Simulation summary

1. zinc-blende GeSi, Cr substituting for Si (Cr<sub>Si</sub>): HSE06 hybrid DFT (remark: further charges may be stable) no-phonon line energy for hole trapping by the defect in charge state -1 0.58 eV, relaxation energy for hole capture in charge state -1 0.15 eV, average phonon energy for hole capture in charge state -1 28 meV, emission peak energy for radiative hole capture in charge state -1 0.43 eV, luminescence band width at room temperature for capture of a hole by the defect with charge -1 0.22 eV
2. tetragonal Sc<sub>4</sub>Mg<sub>3</sub>Au [P4/mmm, no. 123], Mössbauer signal from 197Au nuclei: r2SCAN meta-GGA quadrupolar splitting for Au -1.51 mm/s, EFG V<sub>zz</sub> (Au) -14.3 ×10²¹ V/m², asymmetry parameter η of the Au EFG tensor 0.00
3. rhombohedral BaSc<sub>3</sub>(BO<sub>3</sub>)<sub>4</sub> [R32, no. 155]: HSE06 hybrid DFT calculated direct gap E<sub>g</sub>^dir 0.34 eV
4. a-Fe–Ti–B (72 at.% Fe, 9 at.% Ti and 19 at.% B): r2SCAN meta-GGA (remark: a learned potential made the glass; the density missed its lab check) Young's modulus 153.288 GPa, mean coordination by solid-angle shells 12.215, mean bond length by solid-angle shells 2.505 Å
5. ScZrFeIr [F-43m]: r²SCAN + spin-orbit coupling magnetic anisotropy energy density -12.0 MJ/m³, MCA energy -5.0 meV per magnetic atom
6. Hf6IrSn [R-3], 193Ir Mössbauer spectrum: r2SCAN meta-GGA quadrupolar splitting for Ir -1.81 mm/s, EFG V<sub>zz</sub> (Ir) -11.7 ×10²¹ V/m², asymmetry parameter η of the Ir EFG tensor 0.00
7. orthorhombic Ti<sub>2</sub>AuGa<sub>3</sub> [Imm2, no. 44], Mössbauer signal from 197Au nuclei: r2SCAN meta-GGA quadrupolar splitting for Au 0.71 mm/s, EFG V<sub>zz</sub> (Au) 6.68 ×10²¹ V/m², asymmetry parameter η of the Au EFG tensor 0.23
8. monoclinic NiAu<sub>2</sub>Zn<sub>2</sub> [C2/m, no. 12], Mössbauer signal from 197Au nuclei: r2SCAN meta-GGA quadrupolar splitting for Au -0.67 mm/s, EFG V<sub>zz</sub> (Au) -6.32 ×10²¹ V/m², asymmetry parameter η of the Au EFG tensor 0.18
9. tetragonal LaAu<sub>2</sub>InGa [P4/nmm, no. 129]: r2SCAN meta-GGA EFG V<sub>zz</sub> (In) 0.15 ×10²¹ V/m²
10. monoclinic Mg<sub>2</sub>AuZn [P2<sub>1</sub>/m, no. 11]: r2SCAN meta-GGA EFG V<sub>zz</sub> (Au) 20.8 ×10²¹ V/m², asymmetry parameter η of the Au EFG tensor 0.42, abs(C<sub>Q</sub>) for Au 275 MHz, highest NQR transition frequency for Au 142 MHz
11. Ti3O3N2 [Cm], Nb on Ti's site, site 2a at 0.73 0 0.89, in equilibrium with the phases into which the crystal would decompose: r²SCAN with HSE06 band edges (remark: further charges may be stable) energy of defect formation with the Fermi level at the gap centre -0.63 eV
12. tetragonal FePd<sub>4</sub>Au<sub>3</sub> [P4/mmm, no. 123]: r²SCAN + spin-orbit coupling orbital moment of Fe for c-axis magnetisation 0.059 μ_B, Fe orbital moment for magnetization along the a axis 0.051 μ_B
13. low-temperature monoclinic barium bismuthate [P2<sub>1</sub>/c, no. 14]: HSE06 + spin-orbit coupling Seebeck coefficient S of the undoped material at room temperature along the principal axis of lowest conductivity -740 μV/K
14. monoclinic Sr<sub>2</sub>AgWO<sub>6</sub> [C2/m, no. 12]: r²SCAN shifted to the HSE06 gap α at 589 nm (direct transitions only) 75 per μm
15. Cmcm ZrSi2(010) on I-43d Bi4Ge3O12(100): r²SCAN+rVV10 with HSE06 band edges (remark: this method failed a lab check: a barrier's change between two metals on one substrate) Schottky barrier height for electrons 1.61 eV
16. Al2O3 [R-3c], Fe migration by the interstitial mechanism, corundum, charge +2: r2SCAN meta-GGA (remark: only the highest hops were relaxed with spin polarisation; At the saddle of hop 2, ⟨S²⟩ is above 1, so a quintet or higher spin is mixed in too; At the saddle of hop 2 the triplet is lower still, by 0.19 eV, so the defect may change its spin there; The program's test found that the saddle of hop 2 is a crossing of two electronic states; At the saddle of hop 5, ⟨S²⟩ is above 1, so a quintet or higher spin is mixed in too; At the saddle of hop 5 the triplet is lower still, by 0.14 eV, so the defect may change its spin there; If the spin changes on the way, to 4 unpaired electrons, the barrier in r2SCAN could be as low as 3.06 eV; If the spin changes on the way, to 2 unpaired electrons, the barrier in r2SCAN in the smaller cell could be as low as 3.61 eV) migration energy barrier E<sub>mig</sub> (for transport at least along [0 0 1]) 4.33 eV
17. monoclinic RbBiCr<sub>4</sub>O<sub>14</sub> [P2<sub>1</sub>/c, no. 14], Sn substituting for Bi (Sn<sub>Bi</sub>), in equilibrium with the host's decomposition products: r²SCAN with HSE06 band edges energy of defect formation with the Fermi level at the gap centre 0.98 eV
18. Sc4Co2Ni [R-3m]: r2SCAN meta-GGA (remark: The state that began with all its spins parallel has lost its moments, and lies 11 meV per spin above this order in r2SCAN, which is far less than parallel spins do in the model. So its spins don't follow the model, and none of these values can be relied on) mean spins by Hirshfeld partitioning (Co) 0.70 μB
19. orthorhombic silicon phosphide [Cmc2<sub>1</sub>, no. 36]: r²SCAN + spin-orbit coupling intrinsic σ/τ along the a axis at 600 K 1.3e-05 ×10¹⁸ per Ω m s, undoped conductivity σ along lattice vector b divided by scattering time τ at 600 K 9.9e-06 ×10¹⁸ per Ω m s, intrinsic σ/τ along c at 600 K 7.3e-06 ×10¹⁸ per Ω m s
20. cubic Sr<sub>3</sub>Ir<sub>4</sub>In<sub>4</sub> [I-43m, no. 217]: r2SCAN meta-GGA abs(C<sub>Q</sub>) for Ir 283 MHz, highest NQR transition frequency for Ir 141 MHz
21. monoclinic manganese aluminum germanide [Cm, no. 8]: r2SCAN meta-GGA Curie–Weiss temperature -433 K
22. K2Dy2NpSe6 [C2/m]: r²SCAN+rVV10 (remark: 4f levels left out) ΔH<sub>f</sub> (incl. SOC) -1.917 eV per atom
23. rhombohedral V<sub>7</sub>Ni<sub>6</sub> [R-3m, no. 166]: r²SCAN + spin-orbit coupling orbital moment of Ni for c-axis magnetisation 0.011 μ_B
24. tetragonal Sr<sub>2</sub>Ir<sub>3</sub>AuGe<sub>4</sub> [P-4m2, no. 115], Mössbauer signal from 197Au nuclei: r2SCAN meta-GGA quadrupolar splitting for Au 1.85 mm/s, EFG V<sub>zz</sub> (Au) 17.5 ×10²¹ V/m², asymmetry parameter η of the Au EFG tensor 0.00
25. Ba2Ge [Pnma], holes: HSE06 + spin-orbit coupling Seebeck coefficient at 900 K and a carrier concentration of 1e+18 cm⁻³ -23 μV/K
26. SrRhCuSb2 [P4/nmm]: r2SCAN meta-GGA elastic anisotropy index Aᵁ 0.24
27. orthorhombic cesium metavanadate [Pbcm, no. 57], temp. 300 K: r2SCAN meta-GGA κ-weighted median phonon lifetime for transport along the most conductive direction 0.89 ps
28. tetragonal HgGaAlTe<sub>4</sub> [I-4, no. 82]: r²SCAN+rVV10 EFG V<sub>zz</sub> (Hg) 2.13 ×10²¹ V/m², asymmetry parameter η of the Hg EFG tensor 0.00, abs(C<sub>Q</sub>) for Hg 19.9 MHz, highest NQR transition frequency for Hg 9.95 MHz
29. Na2CuAuBr6 [P1]: r²SCAN+rVV10 EFG V<sub>zz</sub> (Au) -2.71 ×10²¹ V/m², asymmetry parameter η of the Au EFG tensor 0.81
30. Ca8Pd2Au [Cm]: r2SCAN meta-GGA abs(C<sub>Q</sub>) for Au 95.2 MHz, highest NQR transition frequency for Au 50.0 MHz
31. a-AlO<sub>1.29</sub>N<sub>0.14</sub> in contact with GaN: r2SCAN meta-GGA (remark: a learned potential made the glass) volumetric mass density of the gate dielectric 3.122 g/cm3, high-frequency dielectric constant of the insulator 2.936
32. hexagonal Hf<sub>3</sub>IrCu<sub>2</sub>Al<sub>3</sub> [P-62m, no. 189]: r2SCAN meta-GGA asymmetry parameter η of the Hf EFG tensor 0.21, EFG V<sub>zz</sub> (Ir) -14.1 ×10²¹ V/m², asymmetry parameter η of the Ir EFG tensor 0.00